Simulation summary

MgSrO2 (Pnma, orthorhombic) by PBE => E_form -2.61 eV per atom
Ge3N4 (I-43d, cubic), Va_N^0 center, 28-atom cell, N-rich growth conditions by MACE-MPA-0 (machine-learned potential) => E_f 1.63 eV
MoW2S6 (Cm, monoclinic), sheet, 2L by PBE+D3(BJ) => cleavage energy Ecl 0.56 J/m2
MoTiNH (R3m, rhombohedral), (11-20) slab, 7.4 Å slab by PET-OMat-S (machine-learned potential) => surface energy per unit area 2.16 J/m2
Sn2VS6 (C2/m, monoclinic) by PBE => DOS near EF (about ±0.2 eV) 0.419 states/eV per atom, electron spin polarization in an energy window around EF 83.88 %, max. atomic spin moment ms 1.070 Bohr magnetons
CaPbO2 (Pmma, orthorhombic), (100) slab, 4.9 Å slab by PBE => E_vac − E_CBM 1.62 eV
SnSiO4 (I-4) by PBEsol => E_form -2.05 eV per atom
TiSc2SiO7 (Cm, monoclinic) by PBE (remark: doubtful) => hole conductivity effective mass (directional harmonic mean) 5.411 mₑ
As2O3 (Fdd2, orthorhombic), sheet, 1-layer slab by PBE+D3(BJ) => cleavage energy Ecl 0.20 J/m2
Cd2MgS2Se (P3m1, trigonal), P_S center (site 4 of 4), with 6.25% phosphorus by PBE (remark: doubtful: the moment doesn't fit the electron count, so bands are partly filled on this k-mesh) => net spin magnetization integrated over the cell 0.788 Bohr magnetons, max. atomic spin moment ms 0.251 Bohr magnetons
GaScN2 (R-3m, rhombohedral), (10-10) slab, 3.6 Å slab by PBE => average nearest-neighbor distance 1.967 Å, slab thickness between the outermost nuclei 2.849 Å, shortest interatomic contact 1.924 Å
SnSi3 (P-6m2, hexagonal), Va_Si^0 center (next to 1 Si and 3 Sn), 32-atom cell, Si-rich growth conditions by r2SCAN => E_f 1.39 eV
BaSrF2I2 (P21/m) by PBEsol => atomic volume 34.4 Å^3/atom
In4P3N (P-43m) by PET-MAD-S 1.6 (machine-learned potential) => shear sound speed (polycrystalline) 2.396 km/s, ΘD (elastic) 282.2 K
Sn4As3 (R-3m) by r2SCAN (remark: doubtful: it includes the strain energy of another functional's geometry) => E_form -0.05 eV per atom
Al5Ag2Ni (Pmm2, orthorhombic) by PBEsol => E_form -0.11 eV per atom
HgZnTe2 (R3m), (11-20) surface, 8.9 Å film by LDA => surface energy per unit area 0.29 J/m2
Re2Hf (P6_3/mmc, hexagonal), (10-10) slab, 9.0 Å slab by PBEsol => surface energy per unit area 3.14 J/m2
Si3Ge5 (P-43m, cubic) by GFN1-xTB (tight binding) => atomic volume 23.4 Å^3/atom
brookite TiO2 by HSE06 => computed Eg^dir 3.890 eV; vs expt.: band gap = 3.0 eV (brookite)
ZnPt2La (P6_3/mmc, hexagonal), Al_Zn center (site 1 of 3), 1 out of 6 by PBE => DOS near EF (about ±0.4 eV) 0.475 states/eV per atom
TiZrHf2S8 (C2/m, monoclinic), sheet, 2L by MACE-MPA-0+D3(BJ) (machine-learned potential) => cleavage energy Ecl 0.40 J/m2
La2BiAlO6 (R-3) by PBE => bulk modulus B 119 GPa
Co2AgCu2 (C2/m) by PBEsol => lattice parameter a 8.030 Å, b lattice parameter 3.535 Å, lattice parameter c 5.844 Å, ρ 9.617 g/cc, average nearest-neighbor distance 2.502 Å, conventional unit-cell parameter β 132.7 °
PbTiBa2O6 (P4mm, tetragonal), Ti_i^0 center, pure-element reservoirs, 30-atom supercell by r²SCAN+rVV10 (remark: doubtful: it includes the strain energy of another functional's geometry) => E_f -1.87 eV
SbVO4 (I-4m2, tetragonal) by PBEsol (remark: not the ground state) => DOS near EF (about ±0.2 eV) 0.346 states/eV per atom, electron spin polarization in an energy window around EF 67.05 %
Mo2W3Si10 (C2/m, monoclinic) by r2SCAN => lattice parameter a 19.77 Å, b lattice parameter 4.540 Å, lattice parameter c 4.517 Å
orthorhombic NiGe (Pnma), (100) surface, 8.1 Å film by PBEsol (remark: doubtful: it includes the strain energy of another functional's geometry) => surface energy per unit area 2.03 J/m2
AlGa2In3P6 (Pm, monoclinic) by PBE => E_form -0.34 eV per atom
BiNbLi2O6 (R3, rhombohedral), Mo_Nb center, 1 out of 4 by PBE (remark: doubtful: the moment doesn't fit the electron count, so bands are partly filled on this k-mesh) => net spin magnetization integrated over the cell 0.554 Bohr magnetons, max. atomic spin moment ms 0.033 Bohr magnetons
InSb, (110) slab, 13.8 Å slab by HSE06 => E_vac − E_CBM 3.80 eV; vs expt.: electron affinity = 4.59 eV (single crystal, (110) face, photoelectric threshold minus gap)
matlockite-type BaFBr, Va_Ba^0 center, 24-atom supercell by PBEsol (remark: doubtful) => net spin magnetization integrated over the cell 0.051 Bohr magnetons